- the aqueous cleavage of the Si-O bond of Si(OSiH3)2(OH)-OSiH3 (a cluster model of SiO2) by OH⁻, 3 further explicit waters, etchant at 1 mol/L, associative path: PBE0-D3(BJ)/SMD//B3LYP-D4 (remark: this method missed its lab check; the change with temperature is unreliable) log10(k_Eyring/s⁻¹) per bond at 80 °C with 1 mol/L etchant 1.3
- the aqueous cleavage of the In-As bond of In(OH)2(H2O)-AsH2 (a cluster model of InAs) by acid hydrolysis with H3O⁺, 3 further explicit waters, etchant at 1 mol/L, hydrolysis: DLPNO-CCSD(T)/CBS//B3LYP-D4 plus ωB97M-V/SMD solvation (remark: this method missed its lab check; the change with temperature is unreliable; the metal has fewer neighbors than in many solids, so may react far more easily than its film; the metal may hold too few waters; ωB97M-V's barriers on metals are below measured ones) log10(k_Eyring/s⁻¹) per bond at 80 °C with 1 mol/L etchant -3.5, log10(k_Eyring/s⁻¹) per bond at 160 °C with 1 mol/L etchant -0.5
- the aqueous cleavage of the B-F bond of [BF3-F]⁻ by water, 3 further explicit waters, in pure water, direct path with no adduct: PBE0-D3(BJ)/SMD//B3LYP-D4 (remark: this method missed its lab check; the change with temperature is unreliable) log10 of the Eyring rate constant per bond (s⁻¹) in pure water at 80 °C -8.8, log10 of the Eyring rate constant per bond (s⁻¹) in pure water at 160 °C -5.6
- aqueous cleavage of the Si-C bond of Si(OH)3-CH=CH2 (a cluster model of a low-k film, as made or after a plasma) by HF2⁻, microsolvated by 3 extra waters, 1 mol/L etchant, associative route: PBE0-D3(BJ)/SMD//B3LYP-D4 (remark: this method missed its lab check; the change with temperature is unreliable) log10(k_Eyring/s⁻¹) per bond at 80 °C with 1 mol/L etchant -6.4
- cleavage by HF2⁻ in water of the Si–N bond of a corner SiF-NH unit in the silicon nitride cage cluster Si4(NH)6 with its remaining corners capped by H, microsolvated by 3 extra waters, 1 mol/L etchant, associative route: r2SCAN-D4/SMD//B3LYP-D4 (remark: this method missed its lab check; the change with temperature is unreliable; ωB97M-V's Si-N barriers are far below those from measured etch rates) log10(k_Eyring/s⁻¹) per bond at 80 °C with 1 mol/L etchant 6.9
- reaction of HF with Si(OSiH3)(OH)2–OSiH3 (model compound for SiO2) that cleaves the Si–O linkage in aqueous solution, microsolvated by 3 extra waters, 1 mol/L etchant, associative route: DLPNO-CCSD(T)/CBS//B3LYP-D4 plus ωB97M-V/SMD solvation (remark: this method missed its lab check; the change with temperature is unreliable) log10(k_Eyring/s⁻¹) per bond at 80 °C with 1 mol/L etchant 1.2
- aqueous cleavage of the Si-H bond of Si(AsH2)(SiH3)(OH)-H (a cluster model of silicon with arsenic) by HF2⁻, microsolvated by 3 extra waters, 1 mol/L etchant, associative route: PBE0-D3(BJ)/SMD//B3LYP-D4 (remark: this method missed its lab check; the change with temperature is unreliable) log10(k_Eyring/s⁻¹) per bond at 80 °C with 1 mol/L etchant 3.2
- H3O⁺-assisted Si–O bond scission of Si(OH)3-OH by aqueous HF, 3 additional explicit water molecules, 1 M preassociated etchant, associative pathway: DLPNO-CCSD(T)/CBS//B3LYP-D4 plus ωB97M-V/SMD solvation (remark: this method missed its lab check; the change with temperature is unreliable) log10 of the Eyring rate constant per bond (s⁻¹) at 80 °C and 1 M preassociated etchant 1.3
- silicon nitride wet-etch step in which aqueous H3O⁺ breaks the Si-N bond of the model cluster Si(NH2)(OH)2-NHSiH3 by acid hydrolysis, microsolvated by 3 extra waters, 1 mol/L etchant, associative route: r2SCAN-D4/SMD//B3LYP-D4 (remark: this method missed its lab check; the change with temperature is unreliable; ωB97M-V's Si-N barriers are far below those from measured etch rates) log10(k_Eyring/s⁻¹) per bond at 80 °C with 1 mol/L etchant 9.9, log10(k_Eyring/s⁻¹) per bond at 160 °C with 1 mol/L etchant 9.4
- reaction of H3PO4 with Si(OSiH3)3–OSiH3 (model compound for SiO2) that cleaves the Si–O linkage in aqueous solution, microsolvated by 3 extra waters, 1 mol/L etchant, associative route: ωB97M-V/C-PCM//B3LYP-D4 (remark: this method missed its lab check; the change with temperature is unreliable) log10(k_Eyring/s⁻¹) per bond at 80 °C with 1 mol/L etchant -0.5, log10(k_Eyring/s⁻¹) per bond at 160 °C with 1 mol/L etchant -0.4
- hydrolytic cleavage of the yttrium–oxygen bond of the Y2O3 model compound Y(OH)F(H2O)-OY(OH)2(H2O) by H2O in an aqueous medium, hydrolysis in pure water, 3 additional explicit water molecules: LC-ωPBE-D3(BJ)/SMD//B3LYP-D4 (remark: this method missed its lab check; the change with temperature is unreliable; the metal has fewer neighbors than in many solids, so may react far more easily than its film; the metal may hold too few waters; ωB97M-V's barriers on metals are below measured ones; forms with a further bridge, which can be much lower, were left out) log10 of the Eyring rate constant per bond (s⁻¹) in pure water at 80 °C 6.3, log10 of the Eyring rate constant per bond (s⁻¹) in pure water at 160 °C 7.2
- Si–N bond cleavage in the silicon oxynitride cluster model Si(OSiH3)2(OH)-NHSiH3 by H3PO4 in aqueous solution, microsolvated by 3 extra waters, 1 mol/L etchant, associative route: ωB97M-V/C-PCM//B3LYP-D4 (remark: this method missed its lab check; the change with temperature is unreliable; ωB97M-V's Si-N barriers are far below those from measured etch rates) log10(k_Eyring/s⁻¹) per bond at 80 °C with 1 mol/L etchant 4.8, log10(k_Eyring/s⁻¹) per bond at 160 °C with 1 mol/L etchant 4.4
- the aqueous cleavage of the Si-Br bond of SiH3-Br by F⁻, 3 further explicit waters, etchant at 1 mol/L, associative path: DLPNO-CCSD(T)/CBS//B3LYP-D4 plus ωB97M-V/SMD solvation (remark: this method missed its lab check; the change with temperature is unreliable; rough, as its top isn't a saddle) log10(k_Eyring/s⁻¹) per bond at 80 °C with 1 mol/L etchant 7.0
- the aqueous cleavage of the Si-N bond of Si(CH2SiH3)(OH)2-NHSiH3 (a cluster model of SiCN) by acid hydrolysis with H3O⁺, 3 further explicit waters, etchant at 1 mol/L, associative path: PBE0-D3(BJ)/SMD//B3LYP-D4 (remark: this method missed its lab check; the change with temperature is unreliable; ωB97M-V's Si-N barriers are far below those from measured etch rates) log10(k_Eyring/s⁻¹) per bond at 80 °C with 1 mol/L etchant 4.8, log10(k_Eyring/s⁻¹) per bond at 160 °C with 1 mol/L etchant 4.3
- HF2⁻-mediated Ga–O bond cleavage in the Ga(OH)2(H2O)-OSi(OH)3 cluster model of gallium silicate in aqueous solution, extra explicit waters: 3, etchant: 1 M, path: new group binds to the metal first: r2SCAN-D4/SMD//B3LYP-D4 (remark: this method missed its lab check; the change with temperature is unreliable; the metal has fewer neighbors than in many solids, so may react far more easily than its film; the metal may hold too few waters; ωB97M-V's barriers on metals are below measured ones; forms with a further bridge, which can be much lower, were left out) log10(k_Eyring/s⁻¹) per bond at 80 °C with 1 mol/L etchant 7.7
- F⁻ attack on a Ge(OH)2F-SiH3 cluster representing SiGe with Ge–Si bond rupture in aqueous medium, microsolvated by 3 extra waters, 1 mol/L etchant, associative route: ωB97M-V/C-PCM//B3LYP-D4 (remark: this method missed its lab check; the change with temperature is unreliable; B3LYP-D4 and ωB97M-V disagree, so the saddle may be misplaced; ωB97M-V's barriers for Ge and SiGe are far above those from measured etch rates) log10(k_Eyring/s⁻¹) per bond at 80 °C with 1 mol/L etchant -9.9
- Si–N scission of a water-solvated silicon nitride cluster (SiF3-N(SiH3)2) by HF in combination with the H3O⁺ cation, 3 additional explicit water molecules, 1 M preassociated etchant, associative pathway: r2SCAN-D4/SMD//B3LYP-D4 (remark: this method missed its lab check; the change with temperature is unreliable; ωB97M-V's Si-N barriers are far below those from measured etch rates) log10 of the Eyring rate constant per bond (s⁻¹) at 80 °C and 1 M preassociated etchant 4.3
- silicon nitride wet-etch step in which aqueous H3O⁺ breaks the Si-N bond of the model cluster Si(NHSiH3)2F-NHSiH3 by acid hydrolysis, microsolvated by 3 extra waters, 1 mol/L etchant, associative route: DLPNO-CCSD(T)/CBS//B3LYP-D4 plus ωB97M-V/SMD solvation (remark: this method missed its lab check; the change with temperature is unreliable; ωB97M-V's Si-N barriers are far below those from measured etch rates) log10(k_Eyring/s⁻¹) per bond at 80 °C with 1 mol/L etchant 3.9, log10(k_Eyring/s⁻¹) per bond at 160 °C with 1 mol/L etchant 3.3
- aqueous cleavage of the Ga-O bond of Ga(OH)2(H2O)-OSn(OH)3 (a cluster model of an oxide of In, Ga, Zn or Sn, such as IGZO or ITO) by HF with H3O⁺, explicit solvation by 3 extra waters, 1 molar etchant in preassociated form, bond from metal to entering group formed first: r2SCAN-D4/SMD//B3LYP-D4 (remark: this method missed its lab check; the change with temperature is unreliable; the metal has fewer neighbors than in many solids, so may react far more easily than its film; the metal may hold too few waters; ωB97M-V's barriers on metals are below measured ones; forms with a further bridge, which can be much lower, were left out) log10 of the Eyring rate constant per bond (s⁻¹) at 80 °C and 1 M preassociated etchant 8.5
- hydrolytic cleavage of the silicon–oxygen bond of the SiO2 model compound SiF3-OSi(OH)F2 by H2O in an aqueous medium, associative route in pure H₂O, 3 explicit waters in addition to the reactants: ωB97M-V/C-PCM//B3LYP-D4 (remark: this method missed its lab check; the change with temperature is unreliable) log10 of the Eyring rate constant per bond (s⁻¹) in pure water at 80 °C 7.7, log10 of the Eyring rate constant per bond (s⁻¹) in pure water at 160 °C 6.9
- aqueous cleavage of the Si-O bond of Si(CH3)3-OSi(OH)3 (a cluster model of a silylated oxide or low-k film) by HF2⁻ with NH4⁺, 3 more waters included explicitly, 1 mol dm⁻³ etchant with its components already associated, proceeds directly with no adduct: ωB97M-V/C-PCM//B3LYP-D4 (remark: this method missed its lab check; the change with temperature is unreliable) log10 of the Eyring rate constant per bond (s⁻¹) at 80 °C and 1 M preassociated etchant -1.7
- reaction of HF with Si(GeH3)(OH)2–GeH3 (model compound for SiGe) that cleaves the Si–Ge linkage in aqueous solution, microsolvated by 3 extra waters, 1 mol/L etchant, associative route: r2SCAN-D4/SMD//B3LYP-D4 (remark: this method missed its lab check; the change with temperature is unreliable; ωB97M-V's barriers for Ge and SiGe are far above those from measured etch rates) log10(k_Eyring/s⁻¹) per bond at 80 °C with 1 mol/L etchant 4.5
- attack of H3PO4(aq) that breaks the Si–N bond of Si(NHSiH3)(NH2)2-NH2 (a cluster representing silicon nitride), microsolvated by 3 extra waters, 1 mol/L etchant, associative route: LC-ωPBE-D3(BJ)/SMD//B3LYP-D4 (remark: this method missed its lab check; the change with temperature is unreliable; ωB97M-V's Si-N barriers are far below those from measured etch rates) log10(k_Eyring/s⁻¹) per bond at 80 °C with 1 mol/L etchant 6.7, log10(k_Eyring/s⁻¹) per bond at 160 °C with 1 mol/L etchant 8.2
- aqueous-phase Ge–H bond breaking induced by OH⁻ in the GeH(SiH3)(OH)–H cluster representing SiGe, microsolvated by 3 extra waters, 1 mol/L etchant, associative route: PBE0-D3(BJ)/SMD//B3LYP-D4 (remark: this method missed its lab check; the change with temperature is unreliable; rough, as its top isn't a saddle; ωB97M-V's barriers for Ge and SiGe are far above those from measured etch rates) log10(k_Eyring/s⁻¹) per bond at 80 °C with 1 mol/L etchant -3.6